First-principles data

Calculations on the monoclinic Sr2PtI (001) surface [P21/m] (t_film = 9.0 Å) with r²SCAN yield a theoretical energy band gap of 0.0 eV.
With GGA-PBEsol, we obtain for a (0001) film of CoNi3Cu2 (about 12 Å thick, with Ru for the outermost Ni) a WF of 5.6 eV.